- MnP-type IrSi (space group Pnma, #62), after r2SCAN structural relaxation, unit cell with b < a < c: DFT-PBEsol (remark: the lattice has imaginary phonons at 295 K in one or more functionals) ballistic conductance per area (across the (001) plane) 0.331 ×10¹⁵ S/m², ballistic conductance per area (across the (100) plane) 0.203 ×10¹⁵ S/m², ballistic conductance per area (across the (010) plane) 0.702 ×10¹⁵ S/m², ballistic conductance per area (across the (110) plane) 0.614 ×10¹⁵ S/m², ballistic conductance per area (across the (101) plane) 0.258 ×10¹⁵ S/m², ballistic conductance per area (across the (011) plane) 0.652 ×10¹⁵ S/m²
- In9 Ni4 Y11 (space group Cmmm, #65), r²SCAN geometry, c < a < b setting: DFT-r2SCAN ballistic conductance per area (across the (111) plane) 0.385 ×10¹⁵ S/m²
- Ru3Sn7 (space group Im-3m), r2SCAN structure: r2SCAN with spin–orbit coupling ballistic conductance per area (across the (001) plane) 0.268 ×10¹⁵ S/m², ballistic conductance per area (across the (110) plane) 0.264 ×10¹⁵ S/m², ballistic conductance per area (across the (111) plane) 0.268 ×10¹⁵ S/m²
- SrPd2As2 (space group I4/mmm), r2SCAN structure: DFT-r2SCAN ballistic conductance per area (across the (001) plane) 0.596 ×10¹⁵ S/m², ballistic conductance per area (across the (100) plane) 0.458 ×10¹⁵ S/m², ballistic conductance per area (across the (110) plane) 0.455 ×10¹⁵ S/m², ballistic conductance per area (across the (101) plane) 0.477 ×10¹⁵ S/m², ballistic conductance per area (across the (111) plane) 0.467 ×10¹⁵ S/m²
- Ir7 Sc4 Si6 (space group Im-3m, #229), r²SCAN geometry: LAK ballistic conductance per area (across the (001) plane) 0.295 ×10¹⁵ S/m², ballistic conductance per area (across the (110) plane) 0.313 ×10¹⁵ S/m², ballistic conductance per area (across the (111) plane) 0.318 ×10¹⁵ S/m²
- As1 Pd3 (space group I-4, #82), r²SCAN geometry: DFT-PBEsol ballistic conductance per area (across the (001) plane) 0.396 ×10¹⁵ S/m², ballistic conductance per area (across the (100) plane) 0.242 ×10¹⁵ S/m², ballistic conductance per area (across the (110) plane) 0.246 ×10¹⁵ S/m², ballistic conductance per area (across the (101) plane) 0.375 ×10¹⁵ S/m², ballistic conductance per area (across the (111) plane) 0.360 ×10¹⁵ S/m²
- ZrCl (space group R-3m), r2SCAN structure: DFT-r2SCAN (remark: without dispersion, so weakly bound layers or chains may lie too far apart; the lattice has imaginary phonons at 295 K in one or more functionals) ballistic conductance per area (across the (0001) plane) 0.00824 ×10¹⁵ S/m², ballistic conductance per area (across the (10-10) plane) 0.0894 ×10¹⁵ S/m², ballistic conductance per area (across the (11-20) plane) 0.0896 ×10¹⁵ S/m², ballistic conductance per area (across the (10-11) plane) 0.0889 ×10¹⁵ S/m²
- Lu6Ni2Ga (space group Immm), r2SCAN structure, axes a < b < c: DFT-HSE06 ballistic conductance per area (across the (001) plane) 0.159 ×10¹⁵ S/m², ballistic conductance per area (across the (100) plane) 0.271 ×10¹⁵ S/m², ballistic conductance per area (across the (010) plane) 0.192 ×10¹⁵ S/m², ballistic conductance per area (across the (110) plane) 0.236 ×10¹⁵ S/m², ballistic conductance per area (across the (101) plane) 0.229 ×10¹⁵ S/m², ballistic conductance per area (across the (011) plane) 0.179 ×10¹⁵ S/m²
- La1 Ru3 Si2 (space group P6/mmm, #191), r²SCAN geometry: DFT-PBEsol ballistic conductance per area (across the (0001) plane) 0.315 ×10¹⁵ S/m², ballistic conductance per area (across the (10-10) plane) 0.190 ×10¹⁵ S/m², ballistic conductance per area (across the (11-20) plane) 0.189 ×10¹⁵ S/m², ballistic conductance per area (across the (10-11) plane) 0.297 ×10¹⁵ S/m²
- MoSi2-type Ti2Pd (space group I4/mmm), r2SCAN structure: DFT-PBEsol ballistic conductance per area (across the (001) plane) 0.603 ×10¹⁵ S/m², ballistic conductance per area (across the (100) plane) 0.722 ×10¹⁵ S/m², ballistic conductance per area (across the (110) plane) 0.696 ×10¹⁵ S/m², ballistic conductance per area (across the (101) plane) 0.705 ×10¹⁵ S/m², ballistic conductance per area (across the (111) plane) 0.694 ×10¹⁵ S/m²
- 1T-HfTe₂ (space group P-3m1, #164), r²SCAN geometry: DFT-PBEsol (remark: without dispersion, so weakly bound layers or chains may lie too far apart; it has a gap, or nearly one, in some functional, so may be no metal; the lattice has imaginary phonons at 295 K in one or more functionals) ballistic conductance per area (across the (0001) plane) 0.0374 ×10¹⁵ S/m², ballistic conductance per area (across the (10-10) plane) 0.122 ×10¹⁵ S/m², ballistic conductance per area (across the (11-20) plane) 0.124 ×10¹⁵ S/m², ballistic conductance per area (across the (10-11) plane) 0.113 ×10¹⁵ S/m²
- Ca1 In4 Ir1 (space group Pmma, #51), r2SCAN-optimized geometry with lattice parameters b < c < a: r2SCAN with spin–orbit coupling ballistic conductance per area (across the (001) plane) 0.201 ×10¹⁵ S/m², ballistic conductance per area (across the (100) plane) 0.177 ×10¹⁵ S/m², ballistic conductance per area (across the (010) plane) 0.304 ×10¹⁵ S/m², ballistic conductance per area (across the (110) plane) 0.286 ×10¹⁵ S/m², ballistic conductance per area (across the (101) plane) 0.198 ×10¹⁵ S/m², ballistic conductance per area (across the (011) plane) 0.287 ×10¹⁵ S/m²
- Al3 Ni5 (space group Cmmm, #65), r²SCAN geometry, c < a < b setting: LAK ballistic conductance per area (across the (111) plane) 0.608 ×10¹⁵ S/m²
- Ba (space group Fm-3m, #225), r²SCAN geometry: DFT-HSE06 (remark: this method found a gap on its coarse mesh, which may be false; the lattice has imaginary phonons at 295 K in one or more functionals) ballistic conductance per area (across the (001) plane) 0.0843 ×10¹⁵ S/m², ballistic conductance per area (across the (110) plane) 0.0828 ×10¹⁵ S/m², ballistic conductance per area (across the (111) plane) 0.0770 ×10¹⁵ S/m²
- In1 La1 Pt1 (space group P-62m, #189), r²SCAN geometry: DFT-r2SCAN ballistic conductance per area (across the (0001) plane) 0.487 ×10¹⁵ S/m², ballistic conductance per area (across the (10-10) plane) 0.339 ×10¹⁵ S/m², ballistic conductance per area (across the (11-20) plane) 0.339 ×10¹⁵ S/m², ballistic conductance per area (across the (10-11) plane) 0.464 ×10¹⁵ S/m²
- Ga1 La3 (space group Pm-3m, #221), r²SCAN geometry: DFT-HSE06 (remark: the lattice has imaginary phonons at 295 K in one or more functionals) ballistic conductance per area (across the (001) plane) 0.647 ×10¹⁵ S/m², ballistic conductance per area (across the (110) plane) 0.669 ×10¹⁵ S/m², ballistic conductance per area (across the (111) plane) 0.679 ×10¹⁵ S/m²